DFT results

Formula  Symmetry  Case  Method  Remark  ΔEf [eV]
Ti3Ru2  No. 123  neutral Ru_Ti defect (site 2 of 4), 40-atom cell, Ru-rich  PET-OMAD-S (machine-learned potential)  -  -1.98
Y2RhGa6  P-3  neutral N interstitial, 27-atom cell, from the pure elements  PBEsol  -  0.16
LaRhZn11  No. 2  neutral Vac_Zn defect (next to 2 La, 1 Rh and 9 Zn), 26-atom cell, from the pure elements  PBEsol  -  1.09
Ag9Zn2Al  No. 123  neutral Zn_Ag defect (site 2 of 4), 24-atom cell, from the pure elements  r²SCAN+D3(BJ)-ATM  doubtful  0.10
Mg3TiRh4  No. 123  neutral Vac_Mg defect (site 1 of 3), 32-atom cell, from the pure elements  PBEsol  -  3.60
Hf3Cu4Si2  P-62m  neutral Cu vacancy (9-fold site), 27-atom cell, from the pure elements  PET-MAD-S 1.6 (machine-learned potential)  -  1.10
PtPd9Bi2  No. 123  neutral Vac_Pd defect (site 3 of 4), 24-atom cell, from the pure elements  SCAN+rVV10  doubtful: it includes the strain energy of another functional's geometry  0.66
Ge7S2Te5  No. 8  neutral S_Te defect (site 1 of 5), 56-atom cell, from the pure elements  vdW-DF3-opt1  doubtful: it includes the strain energy of another functional's geometry  -0.31
Ga4Al3Sb7  R3  neutral Al vacancy, 28-atom cell, from the pure elements  GAM  doubtful: it includes the strain energy of another functional's geometry  0.80
UPd2Al3  P6/mmm  neutral Pd-on-U antisite, 36-atom cell, from the pure elements  BEEF-vdW  not the ground state; doubtful: it includes the strain energy of another functional's geometry  1.03
La2Ir4ZnGe3  P-4m2  neutral Ge-on-Ir antisite (site 1 of 3), 30-atom cell, from the pure elements  PBEsol  -  1.43
HfZrAuAg  No. 99  neutral Zr_Hf defect, 32-atom cell, from the pure elements  LDA  doubtful: it includes the strain energy of another functional's geometry  -0.03
VSi2  No. 139  neutral H_i defect, 27-atom cell, V-rich  HSE06  doubtful: it includes the strain energy of another functional's geometry  0.31
BaAg2GeSeTe3  P1  neutral Ag vacancy (site 1 of 2), 32-atom cell, from the pure elements  MS0  doubtful: it includes the strain energy of another functional's geometry  0.30
NaTi5Se8  No. 12  neutral Vac_Se defect (site 4 of 4), 28-atom cell, from the pure elements  r²SCAN+SOC  doubtful: it includes the strain energy of another functional's geometry  3.04
Nb6PtGe  No. 200  neutral Nb_Ge defect, 32-atom cell, from the pure elements  HSE06  doubtful: it includes the strain energy of another functional's geometry  0.31
MgY2ScC  No. 123  neutral Vac_C defect, 30-atom cell, from the pure elements  TM  doubtful: it includes the strain energy of another functional's geometry  1.02
Ca4ZnAl  P4/mmm  neutral Al-on-Ca antisite (4-fold site), 24-atom cell, from the pure elements  PET-MAD-S 1.6 (machine-learned potential)  -  -0.14
HfGaAl2  No. 139  neutral Vac_Hf defect, 36-atom cell, from the pure elements  HSE06  doubtful: it includes the strain energy of another functional's geometry  3.03
Hf3SnN2  No. 194  neutral Vac_Hf defect (3-fold site), 36-atom cell, from the pure elements  r²SCAN+SOC  doubtful: it includes the strain energy of another functional's geometry  1.99
Pd3NiSi4  No. 6  neutral Ni_Pd defect (site 3 of 3), 32-atom cell, from the pure elements  HSE06  doubtful: it includes the strain energy of another functional's geometry  0.41
V5GaB2  No. 140  neutral H_i defect, 32-atom cell, from the pure elements  PET-OMAD-S (machine-learned potential)  -  -0.84
MgCoCuO4  No. 74  neutral Vac_O defect (4-fold site), 28-atom cell, from the pure elements  PBEsol  doubtful  2.65
SnPt2S2Se4  Cm  neutral Se vacancy (site 1 of 4), 36-atom cell, from the pure elements  MACE-MPA-0+D3(BJ) (machine-learned potential)  -  1.56
Ti2C  No. 164  neutral Vac_C defect, 27-atom cell, Ti-rich  r2SCAN  -  0.61
Zr2MoRh  Fm-3m  neutral Mo-on-Zr antisite, 32-atom cell, from the pure elements  LDA  doubtful: it includes the strain energy of another functional's geometry  0.96
TiMo3S4Se4  No. 156  neutral Vac_Se defect (site 1 of 4), 36-atom cell, from the pure elements  rVV10  -  2.71
YAg9Bi2  No. 2  neutral Vac_Ag defect (site 3 of 3), 36-atom cell, from the pure elements  vdW-DF2  doubtful: it includes the strain energy of another functional's geometry  -0.47
MgCd2HgTe4  No. 121  neutral Hg_Mg defect, 40-atom cell, from the pure elements  r2SCAN  -  1.72
In8N3Sb5  No. 8  neutral Vac_In defect (site 1 of 8), 48-atom cell, from the pure elements  SOGGA  doubtful: it includes the strain energy of another functional's geometry  0.76
BeCd2Zn5Te8  No. 160  neutral Vac_Te defect (site 6 of 8), 48-atom cell, from the pure elements  MS1  doubtful: it includes the strain energy of another functional's geometry  3.32
Ba4SrAu2O8  No. 139  neutral Vac_Ba defect, 60-atom cell, from the pure elements  HSE06  doubtful: it includes the strain energy of another functional's geometry  6.44